{"formula": "monoclinic As2 Ba3 O16 P4", "sg": "No. 15", "case": "selenium-on-arsenic substitution", "xc": "HSE06 hybrid DFT", "transition level above valence band (+1/-1) [eV]": 2.67, "transition level below conduction band (+1/-1) [eV]": 3.50}
{"formula": "monoclinic As1 Cd2 P3 Sn2", "sg": "No. 5", "case": "vacant cadmium site", "xc": "DD-RSH-CAM", "remark": "further charges may be stable", "transition level above valence band (+2/+1) [eV]": 0.32, "transition level below conduction band (+2/+1) [eV]": 0.68, "transition level above valence band (+1/0) [eV]": 0.40, "transition level below conduction band (+1/0) [eV]": 0.60, "transition level above valence band (0/-2) [eV]": 0.54, "transition level below conduction band (0/-2) [eV]": 0.46}
{"formula": "triclinic barium zinc diphosphate", "sg": "No. 2", "case": "aluminum-on-zinc substitution", "xc": "r2SCAN with HSE06 band edges", "transition level above valence band (+1/0) [eV]": 5.33, "transition level below conduction band (+1/0) [eV]": 1.18}
{"formula": "orthorhombic Cd2 Hg1 S3", "sg": "No. 36", "case": "sulfur antisite on the mercury site, under the most favorable growth conditions for the defect", "xc": "r2SCAN+rVV10 with HSE06 band edges", "remark": "further charges may be stable", "formation energy with Fermi level in mid gap [eV]": 1.83}